Simulation summary

Formula; Space group; Functional; Result
TiP-type hafnium phosphide; P6_3/mmc, hexagonal; r²SCAN; "mean Hf Bader volume 13.2 Å3; mean P Bader volume 22.7 Å3"
Cs2CrCl2F4; I4/mmm, tetragonal; r2SCAN+U+rVV10; "density of states effective mass for electrons 11 m_e; N_C (300 K) 9.6e+20 cm⁻³; energy of the next same-spin conduction band above the lowest conduction band 2.16 eV; E_CBM(opposite spin) − E_CBM 1.45 eV; m_h* 3.2 m_e; valence-band density-of-states effective mass 5.7 m_e"
YZrBi; I4/mmm, tetragonal; r2SCAN+rVV10; "Y 4d partial density of states at the Fermi level per eV per Y atom 1.06; Zr 4d partial density of states at the Fermi level per eV per Zr atom 0.99; Bi 6s partial density of states at the Fermi level per eV per Bi atom 0.008; Bi 6p partial density of states at the Fermi level per eV per Bi atom 0.077"
PdAlTe4; C2/m; r2SCAN+rVV10; "imaginary part of the dielectric constant due to interband transitions at 3 eV 8.3; imaginary part of the dielectric constant due to interband transitions at 5 eV 7.2"